Simulation summary

- hexagonal Pd2Si, single-crystalline, specularity parameter p = 0, average over crystal orientations: r2SCAN + a Boltzmann size-effect model (remark: not checked against measurements; its bulk resistivity comes from a calculation that missed its lab check; the phonons aren't converged) 295 K resistivity of a square nanowire, 5 nm × 5 nm cross-section 60.8 μΩ·cm, 295 K resistivity of a square nanowire, 10 nm × 10 nm cross-section 41.2 μΩ·cm, 295 K resistivity of a square nanowire, 20 nm × 20 nm cross-section 31.4 μΩ·cm, 295 K resistivity of a square nanowire, 50 nm × 50 nm cross-section 25.8 μΩ·cm
- amorphous In2O3, O atom (bonded to 4 In at 2.15 to 2.24 Å) (the lower in coupling of 2 such), defect-free, quenched sample 3: r2SCAN with semicore states (remark: such values missed their lab check; a learned potential made the glass) nuclear quadrupole coupling constant C_Q of ¹⁷O -2.98 MHz